Computed values

| Crystal | Symmetry | Method | Magnetic moment [μB per atom] |
|---|---|---|---|
| Ba5CuO(PO4)3 | P63/m, No. 176 | HSE06 | 0.0 |